Simulation summary

At the r2SCAN level, Ge$_{12}$Si$_{12}$O$_{47}$Se (P1) shows a total magnetic moment per atom of 0.00 Bohr magnetons per atom. At the HSE06, as a correction to r2SCAN+rVV10 level, the (001) surface of HgBeO2 (P21) (against: Si) shows an ionization potential from the HSE06 hybrid functional of 7.60 eV and an electron affinity (EA) from the HSE06 hybrid functional of 5.19 eV. According to r2SCAN, BeGe$_2$O$_5$ (Pnnm) has a volume of 10.4 A^3/atom. According to r2SCAN, Be4SeS3 (Pmn21) has a mass per unit volume of 2.90 g/cc, an E$_{hull}$ (compound itself excluded from the hull) of 15 meV per atom and a cohesive energy of 4.46 eV atom⁻¹.